Crystal & Symmetry & observed & Theory & Result \\
\hline
Mg3Sb2 & R-3c & Mg3Sb2 (hexagonal, P-3m1): band gap 0.82 eV & DFT-HSE06 & calculated energy band gap 0.4 eV \\
C$_{13}$H$_{11}$BrN$_2$O & P$\bar{1}$ & - & r²SCAN+rVV10 shifted to the HSE06 gap & zero-frequency electronic refractive index 1.85; ε$_{inf}$ 3.42; real refractive index (589 nm) 1.92; Δn (long-wavelength limit) 0.383; birefringence at 589 nm 0.438; Abbe's number 16 \\
Li$_6$V$_2$O$_7$ & P$\bar{1}$ & - & r²SCAN+U & calculated E$_g$^dir 1.47 eV \\
Mg$_4$Mo$_2$O$_9$ & C2/c & - & r²SCAN+U & volume 11 Å3/atom \\
LiLa$_2$AsO$_6$ & C2/m & - & DFT-r2SCAN & volume 11 Å3/atom \\
Cu$_2$InGa$_3$ & P$\bar{4}$m2 & - & DFT-r2SCAN & volume-normalized absorption cross section of a small nanosphere in water (400–700 nm) 7.5 μm²/μm³; volume-normalized absorption cross section of a small nanosphere in water (700–1350 nm) 3.5 μm²/μm³ \\
Fr$_2$SiCl$_6$ & Fm$\bar{3}$m & - & DFT-HSE06 & calculated energy band gap 4.7 eV \\
BaTe$_2$ (barium ditelluride) & I4/mcm & - & r²SCAN + spin-orbit coupling & valence-band spin splitting Δ$_v$ 0.00 meV; linear-in-k valence-band spin-splitting parameter 0.00 eV Å; energy separation of the spin-split conduction bands 0.00 meV; conduction-band spin-splitting coefficient α 0.00 eV Å \\